First-principles data

When the (112̄0) ZnMg₃O₄ surface (R3̄m) (thickness t = 7.5 Å) is calculated with DFT (LDA), the CBM depth below vacuum is 3.72 eV.
We ran hybrid DFT (HSE06) on a film, in (110) orientation, of CuCl (~9 Å thick, outermost Cl replaced by Br) and found that its CBM depth below vacuum is 3.67 eV.
When the (112̄0) NbLiS₃ surface (R3c) (thickness t = 6.3 Å) is calculated with HSE06@PBE, the CBM depth below vacuum is 4.46 eV.
We ran PBE0@PBE on a 2D slab of GaInS₂ (R3m) (2 ML) (remark: doubtful) and found that its CBM depth below vacuum is 4.17 eV.
Experiment gives GaAs (cubic, F-43m) an electron affinity of 4.07 eV. When the (11-20) surface of wurtzite GaAs (P63mc) (8.0 Å film) is calculated with hybrid DFT (HSE06), the CBM depth below vacuum is 3.52 eV.
In the lab, TiO2 (phase not stated) shows an electron affinity of 3.9 eV. When the (100) surface of TiO2-II (Pbcn) (4.6 Å film) is calculated with DFT (PBE), the CBM depth below vacuum is 4.84 eV.
We ran rev-vdW-DF2 on the (100) surface of Cd5S2Se2Te (Imm2) (4.3 Å film) and found that its CBM depth below vacuum is 3.84 eV.
We ran PBE+D3(BJ) on a 2D slab of InBiSb₂Te₆ (Cm) (2 ML) (remark: doubtful) and found that its CBM depth below vacuum is 4.70 eV.
We ran DFT (PBEsol) on the (100) Hg₂Cd₃Se₅ surface (I4̄m2) (thickness t = 4.3 Å) and found that its CBM depth below vacuum is 4.07 eV.
We ran vdW-DF-cx on the (100) SnPb₄Se₅ surface (I4/mmm) (thickness t = 4.3 Å) and found that its CBM depth below vacuum is 3.28 eV.
We ran rev-vdW-DF2 on a 2D slab of 3R-WS₂ (4 ML) (remark: doubtful) and found that its CBM depth below vacuum is 4.08 eV.
When the (112̄0) AlB₂P₃ surface (P3m1) (thickness t = 8.5 Å) is calculated with DFT (r2SCAN), the CBM depth below vacuum is 4.67 eV.
When a 2D slab of BiSbSeTe₂ (Pm) (1-layer slab) is calculated with PBE+D3(BJ) (remark: doubtful), the CBM depth below vacuum is 4.38 eV.
When a 2D slab of Sn₄Se₅S₃ (Cm) (1-layer slab) is calculated with PBE+D3(BJ) (remark: doubtful), the CBM depth below vacuum is 5.26 eV.
When the (112̄0) AlGaInP₃ surface (P3m1) (thickness t = 4.0 Å) is calculated with HSE06@PBE, the CBM depth below vacuum is 3.44 eV.
We ran DFT (PBE) on the (100) Si₅C surface (I4̄m2) (slab thickness 3.6 Å, H-passivated) and found that its CBM depth below vacuum is 3.27 eV.
When a 2D slab of Ge₂BiSb₃Te₈ (Cm) (1-layer slab) is calculated with rev-vdW-DF2 (remark: doubtful), the CBM depth below vacuum is 4.41 eV.
When BN (cubic, F-43m) is measured, the electron affinity is -0.3 eV. When a sheet of BN (P-6m2) (1 layer) is calculated with WC, the CBM depth below vacuum is 1.23 eV.
When a 2D slab of HfS₂ (P6₃/mmc) (2 ML) is calculated with DFT (r2SCAN), the CBM depth below vacuum is 5.92 eV.
We ran DFT (PBE) on the (11-20) surface of CdCaAsCl (P-6m2) (7.0 Å film) and found that its CBM depth below vacuum is 2.83 eV.
When a 2D slab of 3R-MoSe₂ (2 ML) is calculated with PBE+D3(BJ) (remark: doubtful), the CBM depth below vacuum is 3.89 eV.
We ran HSEsol on the (112̄0) InScN₂ surface (P3m1) (thickness t = 5.3 Å) and found that its CBM depth below vacuum is 3.25 eV.
We ran rev-vdW-DF2 on a 2D slab of HfSnO₃ (R3̄) (2 ML) and found that its CBM depth below vacuum is 2.62 eV.
We ran PBE0@PBE on a 2D slab of BiSnSbS₄ (remark: doubtful) and found that its CBM depth below vacuum is 4.71 eV.